tetragonal PdNiZn₂ (space group P4/mmm) | DFT (LDA) (remark: doubtful: it includes the strain energy of another functional's geometry) | formation enthalpy -0.36 eV/atom